DFT results

crystal, case, method, remark, result
"SiOCH model surface of methylated a-SiO2 (2.8 Si-CH3/nm², 1.4 OH/nm²)", "reaction [C4H7O2]* + Ru(EtCp)2 → EtCp* + [C4H7O2]Ru(EtCp) (Ru(EtCp)2 = bis(ethylcyclopentadienyl)ruthenium) at a full inhibitor layer of butanoic acid (bound by nPrCOOH + OH* → C4H7O2* + H2O; 0.7 per nm²), 1.45 nm² supercell, gas pressure 10 Pa", transition-state theory on optB88-vdW//r2SCAN+rVV10, "not checked against measurements; a higher saddle may lie on the way; from a constrained structure, not a true saddle; one patch of a glass that a learned potential made; the slab may have a lower form; with estimated vibrations", "common logarithm of the net per-site reaction rate in s⁻¹ at 150 °C, competition from other reactions ignored -28.3; common logarithm of the net per-site reaction rate in s⁻¹ at 250 °C, competition from other reactions ignored -22.1; common logarithm of the net per-site reaction rate in s⁻¹ at 350 °C, competition from other reactions ignored -18.1"
"W (110), bare", "reaction [C5H14NSi]* + HfCp2Cl2 → Cl* + [C5H14NSi]Hf(C5H5)2Cl* (HfCp2Cl2 = dichlorobis(cyclopentadienyl)hafnium) at a full inhibitor layer of (dimethylamino)trimethylsilane (bound by SiMe3(NMe2) → SiC5H14N* + ½ H2; 2.0 per nm²), 1.48 nm² supercell, gas pressure 10 Pa", transition-state theory on rev-vdW-DF2//r2SCAN+rVV10, "not checked against measurements; the product can fall back, so it assumes a further step that takes 1 s; the top may be a constrained point on the way into the layer; with estimated vibrations", "common logarithm of the net per-site reaction rate in s⁻¹ at 150 °C, competition from other reactions ignored -18.8; common logarithm of the net per-site reaction rate in s⁻¹ at 250 °C, competition from other reactions ignored -18.0; common logarithm of the net per-site reaction rate in s⁻¹ at 350 °C, competition from other reactions ignored -17.5"
amorphous Al2O3 with 7.2 OH per nm², "reaction O-H* + MoF6 → O-MoF5* + HF at a full inhibitor layer of ethanol (bound by EtOH + OH* → C2H5O* + H2O; 5.4 per nm²), 1.11 nm² cell, gas at 10 Pa", transition-state theory on r2SCAN+rVV10, "not checked against measurements; from a constrained structure, not a true saddle; one patch of a glass that a learned potential made; the slab has a lower form; with estimated vibrations", "common logarithm of the net per-site reaction rate in s⁻¹ at 250 °C, competition from other reactions ignored 0.4; common logarithm of the net per-site reaction rate in s⁻¹ at 400 °C, competition from other reactions ignored 0.1; common logarithm of the net per-site reaction rate in s⁻¹ at 550 °C, competition from other reactions ignored -0.1"
bare TiN(100), "reaction [C4H7O]* + MoOCl4 → Cl* + [C4H7O]MoOCl3* at a full inhibitor layer of butanal (bound by butanal → C4H7O* + ½ H2; 5.6 per nm²), 1.78 nm² cell, gas at 10 Pa", transition-state theory on r2SCAN+rVV10, "not checked against measurements; each molecule is taken to wait as the bound ion; no saddle was found; the adsorbed precursor is ionized, so this holds only at about one per cell; the product can fall back, so it assumes a further step that takes 1 s; the products lie above the transition state; with estimated vibrations", "common logarithm of the net per-site reaction rate in s⁻¹ at 250 °C, competition from other reactions ignored -5.9; common logarithm of the net per-site reaction rate in s⁻¹ at 400 °C, competition from other reactions ignored -6.0; common logarithm of the net per-site reaction rate in s⁻¹ at 550 °C, competition from other reactions ignored -7.6"
"Ru (0001), bare", "reaction HfCp(NMe2)3 → Hf(C5H5)(NMe2)2* + NMe2* (HfCp(NMe2)3 = (cyclopentadienyl)tris(dimethylamido)hafnium) at a full inhibitor layer of acetic acid (bound by AcOH → C2H3O2* + ½ H2; 7.6 per nm²), less one molecule per cell,, 1.57 nm² supercell, gas pressure 10 Pa", transition-state theory on rev-vdW-DF2//r2SCAN+rVV10, "not checked against measurements; from a constrained structure, not a true saddle; the final products' energy is unknown; with estimated vibrations", "common logarithm of the net per-site reaction rate in s⁻¹ at 150 °C, competition from other reactions ignored -53.0; common logarithm of the net per-site reaction rate in s⁻¹ at 250 °C, competition from other reactions ignored -44.2; common logarithm of the net per-site reaction rate in s⁻¹ at 350 °C, competition from other reactions ignored -38.2"
a-Si3N4 with 4.3 NH2/nm² and 4.3 NH/nm², "reaction [C4H8O]* + Ru(chd)(CO)3 → [C4H8O]Ru(chd)(CO)2* + CO (Ru(chd)(CO)3 = tricarbonyl(1,3-cyclohexadiene)ruthenium) at a full inhibitor layer of butanal (bound by butanal → C4H8O*; 0.9 per nm²), 1.16 nm² supercell, gas pressure 10 Pa", transition-state theory on ωB97M-V//r2SCAN+rVV10, "not checked against measurements; a structure isn't fully relaxed; from a constrained structure, not a true saddle; its edge-sharing tetrahedra may be unusually reactive; one patch of a glass that a learned potential made; the final products' energy is unknown; the slab has a lower form; with estimated vibrations", "common logarithm of the net per-site reaction rate in s⁻¹ at 150 °C, competition from other reactions ignored -41.6; common logarithm of the net per-site reaction rate in s⁻¹ at 250 °C, competition from other reactions ignored -33.9; common logarithm of the net per-site reaction rate in s⁻¹ at 350 °C, competition from other reactions ignored -28.6"
"Cu (111), bare", "reaction [C2H5O]* + HfCl4 → Cl* + [C2H5O]HfCl3 at a full inhibitor layer of ethanol (bound by EtOH → C2H5O* + ½ H2; 4.7 per nm²), 1.48 nm² supercell, gas pressure 10 Pa", transition-state theory on rev-vdW-DF2//r2SCAN+rVV10, "not checked against measurements; a lower path may exist; from a constrained structure, not a true saddle; the top may be a constrained point on the way into the layer; with estimated vibrations", "common logarithm of the net per-site reaction rate in s⁻¹ at 150 °C, competition from other reactions ignored -1.5; common logarithm of the net per-site reaction rate in s⁻¹ at 250 °C, competition from other reactions ignored -1.0; common logarithm of the net per-site reaction rate in s⁻¹ at 350 °C, competition from other reactions ignored -0.7"
amorphous HfO2 with 6.7×10¹⁴ OH/cm², "reaction [C2H3O2]* + Hf(OtBu)4 → OtBu* + [C2H3O2]Hf(OtBu)3* (Hf(OtBu)4 = tetrakis(tert-butoxo)hafnium) at a full inhibitor layer of acetic acid (bound by AcOH + OH* → C2H3O2* + H2O; 6.7 per nm²), 1.19 nm² supercell, gas pressure 10 Pa", transition-state theory on rev-vdW-DF2//r2SCAN+rVV10, "not checked against measurements; crowded by its periodic images; from a constrained structure, not a true saddle; one patch of a glass that a learned potential made; other bonds change too; the product can fall back, so it assumes a further step that takes 1 s; with estimated vibrations", "common logarithm of the net per-site reaction rate in s⁻¹ at 150 °C, competition from other reactions ignored -33.5; common logarithm of the net per-site reaction rate in s⁻¹ at 250 °C, competition from other reactions ignored -31.2; common logarithm of the net per-site reaction rate in s⁻¹ at 350 °C, competition from other reactions ignored -29.6"
amorphous TiO2 with 4.1 OH per nm², "reaction MoCl5 → MoCl4* + Cl* at a full inhibitor layer of bis(dimethylamino)dimethylsilane (bound by SiMe2(NMe2)2 + H* → SiC4H12N* + C2H7N; 2.0 per nm²), less one molecule per cell,, 1.46 nm² cell, gas at 10 Pa", transition-state theory on HSE06-D3(BJ)//r2SCAN+rVV10, "not checked against measurements; a product has no bond to the surface, and might desorb; from a constrained structure, not a true saddle; one patch of a glass that a learned potential made; the product can fall back, so it assumes a further step that takes 1 s; with estimated vibrations", "common logarithm of the net per-site reaction rate in s⁻¹ at 250 °C, competition from other reactions ignored 3.5; common logarithm of the net per-site reaction rate in s⁻¹ at 400 °C, competition from other reactions ignored 1.4; common logarithm of the net per-site reaction rate in s⁻¹ at 550 °C, competition from other reactions ignored -1.4"
amorphous Ta2O5 with 4.7 OH per nm², "reaction O-H* + SiMe2(NMe2)2 → O-SiMe2(NMe2)* + HNMe2 (SiMe2(NMe2)2 = bis(dimethylamino)dimethylsilane), 1.27 nm² cell, gas at 10 Pa", transition-state theory on ωB97M-V//r2SCAN+rVV10, r2SCAN+rVV10 missed its lab check on sticking probabilities; a lower path may exist; one patch of a glass that a learned potential made; the saddle may be that of another motion; the slab has a lower form; with estimated vibrations, "common logarithm of the net per-site reaction rate in s⁻¹ at 150 °C, competition from other reactions ignored 4.3; common logarithm of the net per-site reaction rate in s⁻¹ at 250 °C, competition from other reactions ignored 4.3; common logarithm of the net per-site reaction rate in s⁻¹ at 350 °C, competition from other reactions ignored 4.0; common logarithm of the net per-site reaction rate in s⁻¹ at 450 °C, competition from other reactions ignored 3.5"